According to DD-r2SCAN, Ca<sub>Ga</sub>-Cd<sub>Ga</sub> in GaN (spin magnetic moments of 1 and 0 μB in charge states +1 and 0, respectively) (remark: the spin is unsure; may be a broken-symmetry spin state; from an extrapolated curve; such barriers missed their lab check, and real ones can be far lower) has a hole capture barrier E<sub>b</sub> (classical, CCD, initial charge state q = 0) of 0.00 eV and a nonradiative hole capture barrier in the Marcus approximation, charge state 0 before capture of 0.01 eV. At the HSE06 level, Cl on C's site next to interstitial H in 4H-SiC (P63mc) (on the hexagonal site of C, net spin 0 μB at charge 0 and 1 μB at charge -1) (remark: a lower electronic state was found; the carrier changes its orbital on the way; depends on the cell's size; such barriers missed their lab check, and real ones can be far lower) shows a ΔE<sub>b</sub> for electron capture, q = 0 (classical, from potential energy curves along the configuration coordinate) of 0.09 eV and a Marcus barrier for conduction-band electron capture by the 0 charge state of 0.08 eV. At the HSE06 level, Ba on Hf's site next to F on O's site in monoclinic HfO2 (P21/c) (on the O site with 3 Hf neighbours at a mean 2.08 Å, net spin 1 μB at charge 0 and 0 μB at charge -1) (remark: one charge is never the lowest (negative U); such barriers missed their lab check, and real ones can be far lower) shows a ΔE<sub>b</sub> for electron capture, q = 0 (classical, from potential energy curves along the configuration coordinate) of 1.02 eV and a Marcus barrier for conduction-band electron capture by the 0 charge state of 1.54 eV. At the HSE06 level, the point defect Sc<sub>Zr</sub> in monoclinic O<sub>2</sub>Zr (spin magnetic moments of 1 and 0 μB in charge states 0 and -1, respectively) (remark: the same atoms are lower as another defect; the carrier changes its orbital on the way; the host also self-traps holes; from an extrapolated curve; such barriers missed their lab check, and real ones can be far lower) shows a hole capture barrier E<sub>b</sub> (classical, CCD, initial charge state q = -1) of 0.05 eV and a nonradiative hole capture barrier in the Marcus approximation, charge state -1 before capture of 0.07 eV. At the HISS level, Sb on N's site in wurtzite AlN (P63mc) (net spin 3 μB at charge +3 and 2 μB at charge +2) (remark: the spin is unsure; such barriers missed their lab check, and real ones can be far lower) shows a hole capture barrier E<sub>b</sub> (classical, CCD, initial charge state q = +2) of 0.10 eV and a nonradiative hole capture barrier in the Marcus approximation, charge state +2 before capture of 0.08 eV. At the DD-r2SCAN level, B<sub>Si</sub>-Si<sub>N</sub> in beta-N<sub>4</sub>Si<sub>3</sub> (N site, CN = 3 (Si), d<sub>avg</sub> = 1.73 Å, M = 1 μB (q = -1), 0 μB (q = -2), metastable at q = -2) (remark: one charge is never the lowest (negative U); the same atoms are lower as another defect; such barriers missed their lab check, and real ones can be far lower) shows a ΔE<sub>b</sub> for electron capture, q = -1 (classical, from potential energy curves along the configuration coordinate) of 0.10 eV and a Marcus barrier for conduction-band electron capture by the -1 charge state of 0.10 eV. At the HSE06 level, the point defect In<sub>P</sub> in InP (spin magnetic moments of 1 and 0 μB in charge states -1 and -2, respectively) (remark: such barriers missed their lab check, and real ones can be far lower) shows a ΔE<sub>b</sub> for electron capture, q = -1 (classical, from potential energy curves along the configuration coordinate) of 0.04 eV, a Marcus barrier for conduction-band electron capture by the -1 charge state of 0.04 eV and a nonradiative hole capture barrier in the Marcus approximation, charge state -2 before capture of 1.11 eV. At the HSE06 level, Zn on Ga's site in beta-Ga2O3 (C2/m) (on the Ga site with 4 O neighbours at a mean 1.84 Å, net spin 2 μB at charge +1 and 1 μB at charge 0, in a metastable form at charge 0) (remark: the carrier changes its orbital on the way; from an extrapolated curve; such barriers missed their lab check, and real ones can be far lower) shows a ΔE<sub>b</sub> for electron capture, q = +1 (classical, from potential energy curves along the configuration coordinate) of 0.87 eV and a Marcus barrier for conduction-band electron capture by the +1 charge state of 1.19 eV. At the HSE06 level, B on Si's site next to interstitial Mn in diamond cubic Si (Fd-3m) (net spin 5 μB at charge +1 and 4 μB at charge 0) (remark: from an extrapolated curve; such barriers missed their lab check, and real ones can be far lower) shows a ΔE<sub>b</sub> for electron capture, q = +1 (classical, from potential energy curves along the configuration coordinate) of 0.37 eV. At the HISS level, O<sub>i</sub>-O<sub>i</sub> in GaInO<sub>4</sub>Zn (P2/m) (ordered cations, spin moment of 1 μB in the +1 charge state and 0 μB in the 0 charge state) (remark: one charge is never the lowest (negative U); the pair isn't bound at some charges; one vibration describes it poorly; the carrier changes its orbital on the way; such barriers missed their lab check, and real ones can be far lower) shows a ΔE<sub>b</sub> for electron capture, q = +1 (classical, from potential energy curves along the configuration coordinate) of 0.34 eV, a Marcus barrier for conduction-band electron capture by the +1 charge state of 0.20 eV and a nonradiative hole capture barrier in the Marcus approximation, charge state 0 before capture of 0.05 eV. According to HISS, C<sub>Al</sub>-v<sub>O</sub> in corundum (Al<sub>2</sub>O<sub>3</sub>) (total magnetic moment 0 μB for q = +1 and 1 μB for q = 0, metastable configuration at q = +1) (remark: it has rearranged away from the named sites; one charge is never the lowest (negative U); such barriers missed their lab check, and real ones can be far lower) has a ΔE<sub>b</sub> for electron capture, q = +1 (classical, from potential energy curves along the configuration coordinate) of 1.40 eV, a Marcus barrier for conduction-band electron capture by the +1 charge state of 1.18 eV, a hole capture barrier E<sub>b</sub> (classical, CCD, initial charge state q = 0) of 1.09 eV and a nonradiative hole capture barrier in the Marcus approximation, charge state 0 before capture of 0.95 eV. According to HISS, the point defect Ca<sub>Sn</sub> in rutile O<sub>2</sub>Sn (P4<sub>2</sub>/mnm) (spin magnetic moments of 1 and 0 μB in charge states -1 and -2, respectively) (remark: from an extrapolated curve; such barriers missed their lab check, and real ones can be far lower) has a hole capture barrier E<sub>b</sub> (classical, CCD, initial charge state q = -2) of 0.05 eV. According to HISS, the point defect v<sub>O</sub> in α-BeO (spin magnetic moments of 1 and 0 μB in charge states -1 and -2, respectively) (remark: one charge is never the lowest (negative U); such barriers missed their lab check, and real ones can be far lower) has a ΔE<sub>b</sub> for electron capture, q = -1 (classical, from potential energy curves along the configuration coordinate) of 0.08 eV and a Marcus barrier for conduction-band electron capture by the -1 charge state of 0.01 eV. According to HISS, Ag on Zn's site in zinc-blende ZnS (F-43m) (net spin 2 μB at charge +1 and 1 μB at charge 0) (remark: such barriers missed their lab check, and real ones can be far lower) has a hole capture barrier E<sub>b</sub> (classical, CCD, initial charge state q = 0) of 0.02 eV. At the r2SCAN level, the point defect Ag<sub>Ti</sub> in antiferrodistortive O<sub>3</sub>SrTi (spin magnetic moments of 1 and 0 μB in charge states -2 and -3, respectively) (remark: depends on the cell's size; may include a distortion of the host itself; from an extrapolated curve; such barriers missed their lab check, and real ones can be far lower) shows a hole capture barrier E<sub>b</sub> (classical, CCD, initial charge state q = -3) of 0.28 eV. At the DD-r2SCAN level, Cr on La's site in hexagonal La2O3 (P-3m1) (net spin 5 μB at charge -2 and 4 μB at charge -3) (remark: one charge is never the lowest (negative U); the spin is unsure; it has rearranged away from the named sites; from an extrapolated curve; such barriers missed their lab check, and real ones can be far lower) shows a ΔE<sub>b</sub> for electron capture, q = -2 (classical, from potential energy curves along the configuration coordinate) of 0.02 eV and a Marcus barrier for conduction-band electron capture by the -2 charge state of 0.01 eV.